With DFT-PBEsol, we obtain for a neutral missing Mg atom (site 2 of 2) in Mg₂IrInO₆ (#146) (supercell size: 40 atoms) (remark: not the ground state) a net spin magnetization integrated over the cell of 9.907 μ_B and a max. atomic spin moment ms of 1.112 μ_B.